First-principles data

With DFT (r2SCAN), we obtain for La2CePN5 (space group P4/ncc) a density of 6.67 g/cm3 and a cohesive energy of 5.82 eV per atom.
Calculations on Mg2HfSn3I14 (space group P1) with hybrid DFT (HSE06) yield a ΔE_f of -0.85 eV per atom.
With r2SCAN+rVV10, we obtain for KNaSrTeI2 (space group Ibam) a cell volume per atom of 37.9 Å³ per atom.
Calculations on CsScS2 (space group C2/c) with DFT (r2SCAN) yield a net magnetization of 0.00 Bohr magnetons per atom.
With DFT (r2SCAN), we obtain for NaThPd6 (space group P4/mmm) a cell volume per atom of 17.1 Å³ per atom.
Calculations on the (112) surface of SrCaSiO4 (space group Pnma) with DFT (r2SCAN) yield a surface energy per unit area of 1.06 J m-2.
Calculations on Na7Mg8CdOF23 (space group P1) with r2SCAN+rVV10 yield a density of 3.47 g/cm3, a signed distance to the hull of all other phases (positive above) of 30 meV per atom and a cohesive energy of 4.61 eV per atom.
With r2SCAN, against HSE06's band edges, we obtain for Mg at the Sc position (Mg_Sc) in Ba3Sc4O9 (space group R-3) a dopant acceptor ionization energy E_A − E_V of 0.74 eV and a deepest defect transition level, from the nearer of the VBM and CBM of 0.74 eV.
With DFT (r2SCAN), we obtain for K2Pb2Si2O7 (space group P-3m1) an E_ST(h⁺) of 0.42 eV and a depth of the in-gap state of the self-trapped hole of 1.26 eV.
Calculations on Na3Fe6Co18SiP14 (space group Cmm2) with DFT (r2SCAN) yield a compression modulus of 147 GPa.
With DFT (r2SCAN), we obtain for CsCuS4(001) (space group P212121) a surface energy per unit area of 0.15 J m-2.
Calculations on Heusler Pd2TiIn(331) with DFT (r2SCAN) yield a surface energy per unit area of 1.53 J m-2.